[transition-state theory on optB88-vdW//r²SCAN+rVV10] clean Mo(110), reaction SiH3(NiPr2) → SiH3* + NiPr2* (SiH3(NiPr2) = (diisopropylamino)silane) at a full inhibitor layer of aniline (bound by aniline → C6H6N* + ½ H2; 2.6 per nm²), surface cell area 1.54 nm², p = 10 Pa (remark: not checked against measurements; from a constrained structure, not a true saddle; the final products' energy is unknown; the inhibitors move aside, over an unknown barrier; with estimated vibrations): lg(r_net / s⁻¹) per site, competing pathways excluded, T = 150 °C = -53.2, lg(r_net / s⁻¹) per site, competing pathways excluded, T = 250 °C = -43.3, lg(r_net / s⁻¹) per site, competing pathways excluded, T = 350 °C = -36.6
[PBEsol] Al1 Rh1 (space group Pm-3m, no. 221), anti-site disordering, degree of long-range order η = 0.75, 1 for perfect order, 0 for a random alloy: shortest Al–Al distance = 2.53 Å, closest Al···Rh contact = 2.33 Å, shortest Rh–Rh distance = 2.54 Å
[PBE0-D3(BJ)//ωB97X-D3(BJ)] gas-phase dissociative electron attachment e⁻ + P(OMe)2 → P(OMe) + OCH3⁻ (remark: not checked against measurements): 0 K thermochemical threshold energy = 2.05 eV
[rev-vdW-DF2//r²SCAN+rVV10] otherwise clean Ge(111)-2×2 with adatoms, reaction H* + H* → H2(g) (recombinative desorption) at an adatom and the nearest rest atom (Ge-H and Ge-H), 1.66 nm² cell (remark: not checked against measurements; other bonds change too): energy of reaction to the separated products = 0.19 eV, E_rxn, adsorbed final state, no desorption = 0.16 eV, desorption energy of the volatile product = 0.03 eV
[rev-vdW-DF2] SiCl2I2* → SiCl2I* + I* on the Si-terminated C54-TiSi2(111) surface: length of the breaking Si-I bond in the transition state = 2.70 Å, imaginary frequency of the transition state (magnitude, rigid slab) = 57 cm^-1, net adsorbate charge at the transition state from Bader analysis = -0.28 e, ZPVE correction to the forward barrier height = -0.02 eV
[DD-PBE0] interstitial H in amorphous In-Ga-Zn-O with an In:Ga:Zn atomic ratio of 2:1:3, structure 3, 162 atoms per cell, E_F = E_C, μ = ½E(H2) (remark: a learned potential made the glass; not checked against measurements; includes a lasting rearrangement of the glass): formation energy at the energetically preferred site for a hydroxyl beside a pair of trapped electrons, net charge -1 = -0.12 eV
[r²SCAN+rVV10] Bi3 cluster on H-terminated Si(111) (one H per top Si atom), energetically preferred flat adsorption geometry: shortest Bi-Bi distance in the cluster = 2.86 Å, shortest bond length to surface H = 2.97 Å, sum of the Bader charges of the cluster atoms = 0.10 e, Hirshfeld net spin population N↑ − N↓ of the cluster = 0.9 μB, E_adh (vs. isolated cluster at its as-adsorbed geometry, positive if bound) = 0.43 eV
[r²SCAN+rVV10] α-phase In2Se3 monolayer, at +4% biaxial strain, uniform polarization reversal at fixed lattice, at the transition state (remark: not checked against measurements): shortest In-Se bond distance (In coordination number 6) = 2.61 Å, max d(In-Se) for CN(In) = 6 = 3.64 Å
[ωB97M-V/C-PCM//B3LYP-D4] breaking of the Si-O bond of Si(OCH3)2(CH2CH2CH3)-OCH3 by acid hydrolysis with H3O⁺ as the aqueous etchant, plus 3 explicit H2O, etchant conc. 1 M, proceeding associatively (remark: this method missed its lab check; probably too high, as the hydronium must stay beside the bond): Δ‡G at 25 °C (greatest increase from the reactants or any preceding local minimum) = 82.7 kJ mol⁻¹, per-bond log10 TST rate (rate in s⁻¹) for 1 M etchant at T = 25 °C = -1.7
[ωB97M-V//r²SCAN+rVV10 with a CCSD(T) cluster correction] Si0.5Ge0.5(100)-(2×1):H surface (one H per dimer atom), reaction Si-H* + ZrCl4 → Si-ZrCl3* + HCl (ligand exchange on a hydrogen-ended surface), 1.22 nm² slab cell (remark: not checked against measurements; one random arrangement of the alloy): adsorption energy of the reactant before it reacts (negative values mean binding) = -0.61 eV, reaction energy from separated reactants to separated products = 1.25 eV, E(adsorbed products) − E(separated reactants), before desorption = 0.91 eV, desorption energy of the volatile product = 0.35 eV
[r²SCAN] Σ15 (5-12)[11-2] symmetric tilt grain boundary in diamond-cubic C (remark: from thin grains and few k-points, so it can be tenths of an eV off; a lower structure may exist): highest occupied state energy referenced to the bulk valence-band maximum = -0.26 eV, lowest unoccupied level minus the bulk CBM = -0.18 eV
[r²SCAN-D4//ωB97X-D3(BJ)] gas-phase dissociative ionization e⁻ + MgHEt → MgH⁺ + C2H5 + 2 e⁻ (remark: not checked against measurements): 0 K thermochemical threshold energy = 9.18 eV
[r²SCAN+rVV10] polar orthorhombic Hf0.5Zr0.5O2 (space group 29) with cation-site Ba at 3.12% and compensating O vacancies on 1.56% of the O sublattice, (111)-oriented film at -3% biaxial strain, single Zr16Hf15BaO63 special quasirandom structure (remark: not checked against measurements): direction-averaged clamped-strain static permittivity = 22.3, out-of-plane static dielectric constant at fixed strain = 24.0, orientationally averaged ε_∞ = 4.91, static dielectric constant along the long a axis at fixed strain = 19.1, b-axis static k value at fixed strain = 22.1, clamped static relative permittivity along the polar axis c = 25.7
[r²SCAN] 4H-SiC, fluorine in an interstitial position adjacent to a substitutional vanadium impurity at the silicon site, 4H polytype, charge +2, Cs symmetry, atom: the defect's F, with 1 C and 1 V as neighbours: on-site IFC along the stiffest principal axis (rest of the lattice fixed) = 40.2 eV/Å², second-largest eigenvalue of the single-atom Hessian (all other atoms frozen) = 2.64 eV/Å², on-site IFC (softest axis, other atoms fixed) = 1.88 eV/Å²
[r²SCAN with a full core hole] amorphous In-Ga-Zn oxide (In:Ga:Zn = 1:2:1), O atom (neighbours Ga at 2.00 Å (which has 5 O), Zn at 2.09 Å (4 O), Ga at 2.10 Å (5 O), In at 2.10 Å (5 O)), defect-free, quenched sample 1, 1 eV broadening, energy scale calibrated to ZnO's measured peak (remark: such values missed their lab check; a learned potential made the glass): onset energy of the oxygen K-edge NEXAFS spectrum at the 0.25 Mb level = 531.70 eV, O K-edge absorption centroid position in the 528–548 eV window = 538.63 eV, photon energy of the 1st of 3 absorption maxima at the oxygen K edge = 534.0 eV, energy position of oxygen K-edge XANES peak 2 of 3 = 536.2 eV, energy of the 3rd of 3 peaks in the O K-edge XAS spectrum = 540.8 eV
[r²SCAN] a-InZnO (In:Zn = 1:2), O atom (bonded to 2 In and 2 Zn; 3.37 Å from the defect) at an O vacancy holding two H (charge +2; as one H on metal and a hydroxyl; the missing O was bonded to 2 In and 2 Zn; nearest metals Zn at 2.0 Å, In at 2.1 Å, In at 2.6 Å, Zn at 3.0 Å and Zn at 3.0 Å) (remark: not checked against measurements; a learned potential made the glass; without the cell's charged background, about 0.2 eV higher per unit of positive charge; with the core hole its sign may differ): initial-state O 1s core-level shift (CLS) from the mean O binding energy in the defect-free film = 0.72 eV, change in the atom's initial-state O 1s binding energy on introducing the defect = 0.29 eV
[r²SCAN molecular dynamics] initially bare TiN(100), then modified (N replaced by 2 O: 1.4 per nm²), recoil ejection of O from the surface, outward normal impulse on an outermost oxygen atom bound to 1 surface titanium atom, recoil energy 8.362 eV, one trajectory in a 0.71 nm² simulation cell at 0 K: force on O at 5.7 fs (positive back toward the surface) = 6.31 eV/Å, force on O at 13.02 fs (positive back toward the surface) = 2.97 eV/Å, force on O at 20.68 fs (positive back toward the surface) = 2.00 eV/Å, force on O at 32.07 fs (positive back toward the surface) = 1.16 eV/Å, force on O at 46.01 fs (positive back toward the surface) = 0.55 eV/Å, force on O at 59.14 fs (positive back toward the surface) = 0.42 eV/Å
[PBEsol] lone Cu adatom at a square-microfaceted A step on Rh(111) (remark: the same calculation in r2SCAN+rVV10 missed its lab check on barriers): migration barrier on the upper terrace, by hopping = 0.118 eV, diffusion barrier for hopping along the lower step edge = 0.523 eV, step-descent barrier by hopping, from the upper step edge = 0.440 eV, step-edge (Ehrlich–Schwoebel) barrier for interlayer hopping, descent saddle minus terrace saddle = 0.342 eV, push-out barrier for step descent, from the upper edge = 0.872 eV, Ehrlich–Schwöbel barrier via atomic exchange (saddle-point energy at the step minus that on the terrace) = 0.774 eV
[PW6B95-D3(BJ)//ωB97X-D3(BJ)] entrance-channel complex of the gas-phase WCl5 + HOSiH2OSiH2OH → W(OSiH2OSiH2OH)Cl4 + HCl reaction, doublet; path: proton relay through the neighboring OH; second reactant: a molecular model of a pair of neighbouring silanols; surface modeled: silica (remark: not checked against measurements; strong spin-orbit coupling is left out): enthalpy relative to the separated reactants at 298 K = -83.1 kJ mol⁻¹
[harmonic transition-state theory on RPBE//rev-vdW-DF2] surface step RuCl(CO)2(ads) → Ru(CO)2(ads) + Cl(ads) on CsCl-structured RuSi(110) with mixed Ru/Si termination (remark: the saddle is mainly another motion than the bond's breaking): log10 k_f(200 °C) in s⁻¹ = 8.8, log10 k_f(300 °C) in s⁻¹ = 9.5, log10 k_f(400 °C) in s⁻¹ = 10.0, log10 k_b (s⁻¹ per site, unit coverages) at 300 °C = 11.9
[B3LYP-D4/C-PCM] Hf(OH)3-NH2 + OH⁻ reaction in water (Hf–N cleavage, cluster model of an oxidized Hf nitride surface), extra explicit H2O: 3, etchant: 1 mol/L, reaction type: hydrolysis (remark: this method missed its lab check; the metal has fewer neighbors than in many solids, so may react far more easily than its film; the metal may hold too few waters; ωB97M-V's barriers on metals are below measured ones): rise in G at 25 °C evaluated between the same two points as the ωB97M-V barrier = 42.5 kJ mol⁻¹
[PBE0-D3(BJ)//ωB97X-D3(BJ)] gaseous ClF4, name: chlorine tetrafluoride (remark: not checked against measurements): vertical IE = 12.74 eV, adiabatic ionisation energy = 11.15 eV, vertical electron affinity = 3.67 eV, AEA = 5.15 eV, vertical detachment energy (VDE) of the anion = 6.16 eV
[r²SCAN] single N-for-O substitution in an amorphous oxide with cation composition In:Ga:Zn = 1:1:4, O site with bond lengths of 1.97, 1.97 Å (O–Zn) and 2.08, 2.48 Å (O–In) before defect formation, ε_F at the CBM, μ = ½E(N2) and ½E(O2) (remark: a learned potential made the glass; not checked against measurements, and a related check on crystals missed; a single hole may be bound too weakly; one site in one model): energy required to form the defect in charge state 0 = 4.68 eV
[r²SCAN with HSE06 band edges] rock-salt MgO, hydrogen in an interstitial position (H_i): maximum stable charge state = 1 e, lowest charge state that is stable = -1 e
[rev-vdW-DF2 with HSE06 band edges] wurtzite GaN (space group P63mc), Pd on Ga's site, with the pure elements as reservoirs (remark: not checked against measurements): defect formation energy at mid-gap = 5.21 eV, most stable charge state with the Fermi level at midgap = 0.00 e
[ωB97M-V//ωB97X-D3(BJ)] formation of the OH⁺ fragment ion via e⁻ + Au(OH) → Au + OH⁺ + 2e⁻ in the gas phase (remark: not checked against measurements): 0 K thermochemical threshold energy = 15.29 eV
[optB88-vdW//rev-vdW-DF2] reaction SiN(CH3)2* + H* → HN(CH3)2* + Si* on Si-terminated hexagonal MoSi2(10-11) (remark: the same calculation in rev-vdW-DF2 missed its lab check; the saddle is only one stage's, and another may be higher; DFT didn't follow the whole path): E_TS − E_IS, with the reactants adsorbed separately as the initial state = 1.30 eV
[r²SCAN] monoclinic HfO2 (space group P21/c), Si on Hf's site, charge 0, C1 symmetry, local vibrational mode: the 2nd highest of 2, mainly a stretch of O-Si (remark: may lie within the host's longitudinal optical band): squared amplitude of the normalised mass-weighted eigenvector on one O atom at a distance of 1.66 Å from the defect Si = 0.58, mode kinetic energy fraction on the defect Si = 0.23, squared amplitude of the normalised mass-weighted eigenvector on one O atom at a distance of 1.72 Å from the defect Si = 0.04
[PBE0-D3(BJ)] gaseous Nb(O)H3: r(Nb-O) between the central atom and the ligand = 1.662 Å, r(Nb-H) between the central atom and the ligand = 1.772 Å, IAO net atomic charge on the central niobium atom = 1.25 e, central-atom Nb charge from Bader charge analysis = 2.20 e
[r²SCAN ΔSCF on r²SCAN+rVV10 geometries] clean Cu(111), Cl atom (in Cl2OP; bonded to P) of reacted POCl3 (split into Cl2OP (on Cu) and Cl (on Cu)), 1.14 nm⁻² coverage (remark: not checked against measurements; other products may be lower): BE(Cl 2p3/2) + Φ(adsorbate-free surface) − BE(Cl 2p3/2, Cl bonded to P in POCl3 gas) = -3.32 eV, initial-state part of BE(Cl 2p3/2) + Φ(adsorbate-free surface) − BE(2p3/2 of P-bonded Cl in POCl3 gas) = -0.77 eV, final-state relaxation contribution to the Cl 2p3/2 chemical shift from chlorine bonded to phosphorus in the free POCl3 molecule, vacuum-referenced by adding the adsorbate-free surface's work function = -2.55 eV
[PBEsol on r²SCAN+rVV10 geometries] rutile TiO2 supercell (8 formula units) containing 2 oxygen vacancies and 4 Al substituting for Ti, lowest-energy configuration found, relaxed to zero stress, space group P1, parent rutile axes with a ≤ b (remark: this method missed its lab check; the rutile cell is probably only metastable): high-frequency dielectric constant along a = 4.76, ε_∞ (E ∥ b) = 4.75, ε^∞_cc = 5.15
[rev-vdW-DF2] amorphous SiO2 with 4.1 OH/nm², band of the Si-O stretch of OH bonded to Si (mixed with the bend of OH bonded to Si; motion of the slab's own bonds; one mode per cell) at the reacting site after the step O-H* + SiCl4 → O-SiCl3* + HCl, lateral cell size 1.5 nm² (remark: not checked against measurements; one small patch, and a learned potential made the glass; the product may have lower forms): integrated IR absorption intensity per cell, polarised along the surface normal = 53 km/mol